thermal ALD of Ru on Ru(10-11) from Ru(acac)3, then O3, doses: 10 Pa for 2 s then 100 Pa for 10 s, with 5 s purges, acac: acetylacetonate by a mean-field microkinetic model on r²SCAN+rVV10//rev-vdW-DF2 (worse than guessing on published processes) (remark: this model missed its lab check; the precursor already loosens a ligand as it lands; the model has no sink for the precursor's carbon, so any that stays limits growth; no sign that the precursor is stable; saturation is unsure, as dense layers rebuild the surface) -> highest temperature of the ALD window (scanned from 50 to 400 °C) 400 °C
Ir(EtCp)(COD)/O2/H2 thermal ALD process for Ir on Ir(100), doses: 10 Pa for 2 s then 100 Pa for 10 s then 100 Pa for 10 s, with 5 s purges, cod: 1,5-cyclooctadiene by a mean-field microkinetic model on rev-vdW-DF2 (worse than guessing on published processes) (remark: this model missed its lab check; the model has no sink for the precursor's carbon, so any that stays limits growth; no sign that the precursor is stable; the precursor may go on decomposing, so the real window may end far lower; the film may be impure; near this end, the outcome rests on a by-product's vapour pressure, which is very unsure; near this end, etching may be this functional's error) -> highest temperature of the ALD window (scanned from 50 to 400 °C) 350 °C